Simulation summary

Within r2SCAN, InNbO$_{4}$ (C2/m, No. 12) (at 300 K) is found to have a cubic anharmonic force as a percentage of the harmonic force at classical thermal displacements of 14, a percent of heat-carrying phonon scattering due to four-phonon processes of 8 and a percentage contribution of tunneling to thermal conductivity of 6.